First-principles data

According to transition-state theory on rev-vdW-DF2//r²SCAN+rVV10, the reaction MoOF4 → MoOF3* + F* at a full inhibitor layer of (dimethylamino)trimethylsilane (bound by SiMe3(NMe2) → SiC5H14N* + ½ H2; 2.0 per nm²) on bare (110) face of molybdenum (at a gas pressure of 10 Pa, in a 1.54 nm² simulation cell) (remark: not checked against measurements; the inhibitors move aside, over an unknown barrier; with estimated vibrations) has a Arrhenius activation energy of the reaction from the adsorbed state (400 °C) of 0.10 eV, a log10 of the rate constant of the reaction from the adsorbed state in s⁻¹ (400 °C) of 12.5, a log10 of the reverse rate constant in s⁻¹ (400 °C) of 12.0 and a log10 of the forward rate per site in s⁻¹, ignoring the reverse reaction (400 °C) of 4.2. According to transition-state theory on r²SCAN+rVV10, the reaction O-H* + Ru(EtCp)(dmpd) → O-Ru(EtCp)* + Hdmpd (Ru(EtCp)(dmpd) = (2,4-dimethylpentadienyl)(ethylcyclopentadienyl)ruthenium) at a full inhibitor layer of bis(dimethylamino)dimethylsilane (bound by SiMe2(NMe2)2 + H* → SiC4H12N* + C2H7N; 0.7 per nm²) on methylated amorphous SiO2 with 2.8 Si-CH3/nm² and 1.4 OH/nm² (model of SiOCH) (at a gas pressure of 10 Pa, in a 1.45 nm² simulation cell) (remark: not checked against measurements; from a constrained structure, not a true saddle; one patch of a glass that a learned potential made; the slab may have a lower form; the top may be a constrained point on the way into the layer; with estimated vibrations) has a Arrhenius activation energy of the reaction from the adsorbed state (250 °C) of 1.83 eV, a log10 of the prefactor of the reaction from the adsorbed state in s⁻¹ (250 °C) of 13.7, a log10 of the rate constant of the reaction from the adsorbed state in s⁻¹ (250 °C) of -4.0, a log10 of the reverse rate constant in s⁻¹ (250 °C) of 5.1 and a log10 of the reaction probability per collision (250 °C) of -17.4. At the transition-state theory on r²SCAN+rVV10 level, the reaction Ru(tmm)(CO)3 → Ru(tmm)(CO)2* + CO (Ru(tmm)(CO)3 = tricarbonyl(trimethylenemethane)ruthenium) at a full inhibitor layer of ethanol (bound by EtOH + OH* → C2H5O* + H2O; 5.6 per nm²), less one molecule per cell, on Cu2O(100) model of the Cu native oxide, with 5.6 bridging OH sites per nm² (at a gas pressure of 10 Pa, in a 1.43 nm² simulation cell) (remark: not checked against measurements; with estimated vibrations) shows a Arrhenius activation energy of the reaction from the adsorbed state (250 °C) of 2.27 eV, a log10 of the prefactor of the reaction from the adsorbed state in s⁻¹ (250 °C) of 12.4, a log10 of the rate constant of the reaction from the adsorbed state in s⁻¹ (250 °C) of -9.5, a log10 of the reverse rate constant in s⁻¹ (250 °C) of 1.0, a Arrhenius activation energy of desorption of the gaseous product (250 °C) of 1.33 eV and a log10 of the prefactor of desorption of the gaseous product in s⁻¹ (250 °C) of 15.8. According to transition-state theory on r²SCAN+rVV10, the reaction HfCl4 → HfCl3* + Cl* at a full inhibitor layer of (dimethylamino)dimethyl(octyl)silane (bound by SiMe2(nOct)(NMe2) → SiC11H26N* + CH3*; 1.3 per nm²) on bare (110) face of tungsten (at a gas pressure of 10 Pa, in a 1.48 nm² simulation cell) (remark: not checked against measurements; from a constrained structure, not a true saddle; the top may be a constrained point on the way into the layer; with estimated vibrations) has a Arrhenius activation energy of the reaction from the adsorbed state (250 °C) of 0.59 eV, a log10 of the prefactor of the reaction from the adsorbed state in s⁻¹ (250 °C) of 12.1, a log10 of the rate constant of the reaction from the adsorbed state in s⁻¹ (250 °C) of 6.4, a log10 of the reverse rate constant in s⁻¹ (250 °C) of -2.0 and a log10 of the forward rate per site in s⁻¹, ignoring the reverse reaction (250 °C) of -1.9. At the transition-state theory on optB88-vdW//r²SCAN+rVV10 level, the reaction Ru(tmm)(CO)3 → Ru(tmm)(CO)2* + CO (Ru(tmm)(CO)3 = tricarbonyl(trimethylenemethane)ruthenium) on 4H-SiC(0001), with one OH on each top Si atom (0.98 nm² cell, gas at 10 Pa) (remark: r2SCAN+rVV10 missed its lab check on sticking probabilities; a higher saddle may lie on the way; on the hexagonally stacked one of this polytype's two terraces) shows a Arrhenius activation energy of the reaction from the adsorbed state (250 °C) of 1.74 eV, a log10 of the rate constant of the reaction from the adsorbed state in s⁻¹ (250 °C) of -3.5 and a log10 of the reaction probability per collision (250 °C) of -15.8. At the transition-state theory on rev-vdW-DF2//r²SCAN+rVV10 level, the reaction O-H* + MoOF4 → O-MoOF3* + HF at a full inhibitor layer of acetic acid (bound by AcOH + OH* → C2H3O2* + H2O; 5.4 per nm²), less one molecule per cell, on a-Al2O3 (7.2 OH/nm²) (at a gas pressure of 10 Pa, in a 1.11 nm² simulation cell) (remark: not checked against measurements; one patch of a glass that a learned potential made; the reference layer relaxed to a lower form; the slab has a lower form; with estimated vibrations) shows a Arrhenius activation energy of the reaction from the adsorbed state (400 °C) of 1.70 eV, a log10 of the rate constant of the reaction from the adsorbed state in s⁻¹ (400 °C) of 0.5, a log10 of the reverse rate constant in s⁻¹ (400 °C) of 9.1 and a log10 of the reaction probability per collision (400 °C) of -11.3. According to transition-state theory on r²SCAN+rVV10, the reaction benzaldehyde → C7H6O* (in which the surface's Si-N bond parts) on a-Si3N4 with 4.3 NH2/nm² and 4.3 NH/nm² (at a gas pressure of 10 Pa, in a 1.16 nm² simulation cell) (remark: this method missed its lab check on sticking probabilities; its edge-sharing tetrahedra may be unusually reactive; one patch of a glass that a learned potential made; the slab has a lower form) has a Arrhenius activation energy of the reaction from the adsorbed state (250 °C) of 1.17 eV, a log10 of the prefactor of the reaction from the adsorbed state in s⁻¹ (250 °C) of 11.1, a log10 of the rate constant of the reaction from the adsorbed state in s⁻¹ (250 °C) of -0.2, a log10 of the reverse rate constant in s⁻¹ (250 °C) of -2.7 and a log10 of the forward rate per site in s⁻¹, ignoring the reverse reaction (250 °C) of -6.1. According to transition-state theory on r²SCAN+rVV10, the reaction [C2H5O]* + Hf(NMe2)4 → NMe2* + [C2H5O]Hf(NMe2)3 (Hf(NMe2)4 = tetrakis(dimethylamido)hafnium) at a full inhibitor layer of ethanol (bound by EtOH → C2H5O* + ½ H2; 4.7 per nm²) on bare Cu(111) (1.48 nm² cell, gas at 10 Pa) (remark: not checked against measurements; from a constrained structure, not a true saddle; with estimated vibrations) has a Arrhenius activation energy of the reaction from the adsorbed state (250 °C) of 0.55 eV, a log10 of the prefactor of the reaction from the adsorbed state in s⁻¹ (250 °C) of 9.9, a log10 of the rate constant of the reaction from the adsorbed state in s⁻¹ (250 °C) of 4.6 and a log10 of the reaction probability per collision (250 °C) of -9.4. According to transition-state theory on r²SCAN+rVV10, the reaction MoCp2H2 → MoH2(C5H5)* + C5H5* (MoCp2H2 = bis(cyclopentadienyl)dihydridomolybdenum) on bare TiN(100) surface (at a gas pressure of 10 Pa, in a 1.16 nm² simulation cell) (remark: this method missed its lab check on sticking probabilities; a higher saddle may lie on the way; crowded by its periodic images; the adsorbed molecule has a nearly broken bond) has a Arrhenius activation energy of the reaction from the adsorbed state (250 °C) of 0.11 eV, a log10 of the prefactor of the reaction from the adsorbed state in s⁻¹ (250 °C) of 13.2, a log10 of the rate constant of the reaction from the adsorbed state in s⁻¹ (250 °C) of 12.2 and a log10 of the forward rate per site in s⁻¹, ignoring the reverse reaction (250 °C) of 4.2. At the transition-state theory on optB88-vdW//r²SCAN+rVV10 level, the reaction AlH3(NMe3) → AlH2(NMe3)* + H* (AlH3(NMe3) = trihydrido(trimethylamine)aluminium) on bare (0001) face of ruthenium (at a gas pressure of 10 Pa, in a 1.01 nm² simulation cell) (remark: r2SCAN+rVV10 missed its lab check on sticking probabilities) shows a Arrhenius activation energy of the reaction from the adsorbed state (250 °C) of 0.10 eV, a log10 of the rate constant of the reaction from the adsorbed state in s⁻¹ (250 °C) of 12.8, a log10 of the reverse rate constant in s⁻¹ (250 °C) of 12.9 and a log10 of the reaction probability per collision (250 °C) of 0.0. According to transition-state theory on rev-vdW-DF2//r²SCAN+rVV10, the reaction O-H* + Hf(NMe2)4 → O-Hf(NMe2)3* + HNMe2 (Hf(NMe2)4 = tetrakis(dimethylamido)hafnium) at a full inhibitor layer of chlorotrimethylsilane (bound by SiMe3Cl + H* → SiC3H9* + HCl; 2.5 per nm²), less one molecule per cell, on a-HfO2 (6.7 OH/nm²) (at a gas pressure of 10 Pa, in a 1.19 nm² simulation cell) (remark: not checked against measurements; from a constrained structure, not a true saddle; one patch of a glass that a learned potential made; with estimated vibrations) has a Arrhenius activation energy of the reaction from the adsorbed state (250 °C) of 0.30 eV, a log10 of the rate constant of the reaction from the adsorbed state in s⁻¹ (250 °C) of 7.0, a log10 of the reverse rate constant in s⁻¹ (250 °C) of 11.3 and a log10 of the reaction probability per collision (250 °C) of -4.3. At the transition-state theory on r²SCAN+rVV10 level, the reaction O-H* + HfCl4 → O-HfCl3* + HCl on model Ru native oxide: disordered RuO2 overlayer on Ru(0001), 3.8 OH per nm² (at a gas pressure of 10 Pa, in a 1.57 nm² simulation cell) (remark: this method missed its lab check on sticking probabilities; a structure isn't fully relaxed; includes a change of the surface's moments; one patch of a glass that a learned potential made; with estimated vibrations) shows a Arrhenius activation energy of the reaction from the adsorbed state (250 °C) of 1.09 eV, a log10 of the prefactor of the reaction from the adsorbed state in s⁻¹ (250 °C) of 11.8 and a log10 of the rate constant of the reaction from the adsorbed state in s⁻¹ (250 °C) of 1.3.